Simulation summary

formula	system	theory	remark	electric quadrupole interaction constant C_Q(⁶⁷Zn) [MHz]
amorphous form of InGaZnO4	Zn atom (bonded to 5 O; 3.98 Å from the defect) at an O vacancy holding two H (charge 0; as two H on metals; the missing O was bonded to 2 In and 1 Ga; nearest metals In at 2.0 Å, Ga at 2.0 Å, In at 2.9 Å, Ga at 3.6 Å and Ga at 3.9 Å)	LAK on r2SCAN geometries	such values missed their lab check; a learned potential made the glass; includes a lasting rearrangement of the glass	22.7